compound & case & theory & net spin on the atom (in its Voronoi cell) [electrons] \\
\hline
silicon & Ta_Si, charge -1, spin 1, about Td symmetry, nucleus: Si with 4 Si at 2.36 Å, 8.05 Å from the atom with the most spin, mean of 24 alike & PBEsol on HSE06 geometries & 0.003 \\